Formula & Space group & Case & Functional & Remark & Result \\
\hline
CoPS4 & C2/m & - & rVV10 & - & lowest optical phonon at the zone centre (negative if imaginary) 190.3 cm⁻¹ \\
trigonal CaCu2As2 & P-3m1 & - & DFT-PBEsol & - & lowest optical phonon at the zone centre (negative if imaginary) 81.83 cm⁻¹; resistivity from phonons at 300 K (in the basal plane) 19.66 μΩ cm; resistivity from phonons at 300 K (along c) 48.53 μΩ cm; electron-phonon coupling constant λ 0.395; electrons' mean free path at 300 K 6.258 nm \\
tetragonal AgCuZnGeSe4 & I-4 & - & DFT-r2SCAN & - & lowest optical phonon at the zone centre (negative if imaginary) 41.89 cm⁻¹; mean lattice thermal conductivity at 300 K 1.914 W/(m K); lattice thermal conductivity across the c axis at 300 K 1.938 W/(m K); lattice thermal conductivity along the c axis at 300 K 1.867 W/(m K); mean lattice thermal conductivity at 300 K with a single isotope of each element 1.925 W/(m K) \\
orthorhombic MgCu2SiSe4 & Pmn2_1 & - & DFT-PBEsol & - & lowest optical phonon at the zone centre (negative if imaginary) 40.87 cm⁻¹ \\
delta′-NbN & P63/mmc & - & HISS & - & lowest optical phonon at the zone centre (negative if imaginary) 185.9 cm⁻¹ \\
tetragonal Hg2SnGeSb4 & I-4 & - & DFT-r2SCAN & - & lowest optical phonon at the zone centre (negative if imaginary) 20.09 cm⁻¹ \\
monoclinic Ba2V3O9 & P2_1 & - & DFT-r2SCAN & - & lowest optical phonon at the zone centre (negative if imaginary) 46.60 cm⁻¹ \\
monoclinic CdSiGeO5 & C2/c & - & DFT-PBEsol & - & lowest optical phonon at the zone centre (negative if imaginary) 16.14 cm⁻¹; mean electronic relative permittivity 4.047; long-wavelength refractive index (mean over directions) 2.012 \\
tetragonal ordered Mg0.5Hg0.5Se & P-4m2 & (001) plane strained biaxially by +1.2% & DFT-PBEsol & - & lowest optical phonon at the zone centre (negative if imaginary) 38.34 cm⁻¹; mean lattice thermal conductivity at 300 K 2.040 W/(m K); lattice thermal conductivity across the c axis at 300 K 2.265 W/(m K); lattice thermal conductivity along the c axis at 300 K 1.589 W/(m K); mean lattice thermal conductivity at 300 K with a single isotope of each element 2.060 W/(m K) \\
Ir4Cu3 & R3 & at 20 GPa & DFT-PBEsol & - & lowest optical phonon at the zone centre (negative if imaginary) 114.5 cm⁻¹ \\
tetragonal Pd2PtCu & P4/mmm & - & DFT-HSE06 & - & lowest optical phonon at the zone centre (negative if imaginary) 91.29 cm⁻¹ \\
monoclinic Tl3TeBr & C2/m & (100) plane strained biaxially by -3% & SevenNet-l3i5 (machine-learned potential) & - & lowest optical phonon at the zone centre (negative if imaginary) 14.67 cm⁻¹ \\
rhombohedral BaPdZn2 & R-3m & (0001) plane strained biaxially by +1.2% & DFT-PBEsol & - & lowest optical phonon at the zone centre (negative if imaginary) 51.92 cm⁻¹ \\
tetragonal ZrCuIn2 & P4/mmm & fixed ZrAgIn2 cell & DFT-PBEsol & - & lowest optical phonon at the zone centre (negative if imaginary) 53.25 cm⁻¹ \\
rhombohedral In5Ga2Sb3As4 & R3m & uniaxial strain ε = -3.6% along [0001] & BEEF-vdW & - & lowest optical phonon at the zone centre (negative if imaginary) 22.15 cm⁻¹ \\
cubic Ca3GeO5 & P-43m & - & DFT-HSE06 & - & lowest optical phonon at the zone centre (negative if imaginary) 147.9 cm⁻¹ \\
rhombohedral CdBiSbTe & R3m & - & DFT-r2SCAN & - & lowest optical phonon at the zone centre (negative if imaginary) 17.39 cm⁻¹ \\
tetragonal EuNiGe3 & I4mm & - & SevenNet-l3i5 (machine-learned potential) & - & lowest optical phonon at the zone centre (negative if imaginary) 75.87 cm⁻¹ \\
Y2ZnFe3 & R-3m & - & PET-OMat-S (machine-learned potential) & - & lowest optical phonon at the zone centre (negative if imaginary) 112.2 cm⁻¹ \\
rhombohedral Bi4Se3 & R-3m & - & rVV10 & - & lowest optical phonon at the zone centre (negative if imaginary) 15.61 cm⁻¹ \\
trigonal TiWN & P31m & - & DFT-PBEsol & - & lowest optical phonon at the zone centre (negative if imaginary) 138.9 cm⁻¹; resistivity from phonons at 300 K (in the basal plane) 46.47 μΩ cm; resistivity from phonons at 300 K (along c) 24.32 μΩ cm; electron-phonon coupling constant λ 0.389; electrons' mean free path at 300 K 4.740 nm \\
Ni3In2Sn & P6/mmm & - & DFT-r2SCAN & - & lowest optical phonon at the zone centre (negative if imaginary) 87.83 cm⁻¹ \\
orthorhombic Mg2Cd3S2Te3 & Imm2 & - & DFT-PBEsol & - & lowest optical phonon at the zone centre (negative if imaginary) 30.51 cm⁻¹ \\
hexagonal Hf4AlSnC2 & P-6m2 & - & DFT-PBEsol & - & lowest optical phonon at the zone centre (negative if imaginary) 53.47 cm⁻¹; resistivity from phonons at 300 K (in the basal plane) 13.60 μΩ cm; resistivity from phonons at 300 K (along c) 27.71 μΩ cm; electron-phonon coupling constant λ 0.246; electrons' mean free path at 300 K 11.93 nm \\
monoclinic Li2MgSnSe4 & P2/m & - & DFT-PBEsol & - & lowest optical phonon at the zone centre (negative if imaginary) 54.98 cm⁻¹ \\
tetragonal AlNb2W3 & P4/mmm & - & DFT-PBEsol & - & lowest optical phonon at the zone centre (negative if imaginary) 86.97 cm⁻¹ \\
rhombohedral MgCd2ZnO4 & R3m & [0001]–[11-20] shear strain: +3.6% & DFT-r2SCAN & - & lowest optical phonon at the zone centre (negative if imaginary) 23.54 cm⁻¹ \\
orthorhombic ordered Sr0.25Ca0.75S & Cmmm & - & DFT-PBEsol & - & lowest optical phonon at the zone centre (negative if imaginary) 105.9 cm⁻¹; mean electronic relative permittivity 5.128; long-wavelength refractive index (mean over directions) 2.264 \\
spinel Hf3N4 & - & - & DFT-r2SCAN & - & lowest optical phonon at the zone centre (negative if imaginary) 67.92 cm⁻¹; mean lattice thermal conductivity at 300 K 13.80 W/(m K); mean lattice thermal conductivity at 300 K with a single isotope of each element 13.87 W/(m K) \\
KCsAl2Si2 & P4mm & - & SevenNet-0 (machine-learned potential) & doubtful: it relaxed to a cell whose proportions differ from the given one's by over 8% & lowest optical phonon at the zone centre (negative if imaginary) 36.48 cm⁻¹ \\
orthorhombic In3AlAs2Sb2 & Pmm2 & +3% strain along the [010] axis, no transverse cell relaxation & DFT-r2SCAN & - & lowest optical phonon at the zone centre (negative if imaginary) 40.42 cm⁻¹ \\
TiAl3-type VPt3 & - & (100) plane strained biaxially by +1% & DFT-r2SCAN & - & lowest optical phonon at the zone centre (negative if imaginary) 104.6 cm⁻¹ \\